DFT results

Formula & Space group & Method & ΔH_f [eV atom⁻¹] \\
\hline
orthorhombic titanium nickel hydride TiNiH3 & Cmcm & r²SCAN & -0.4 \\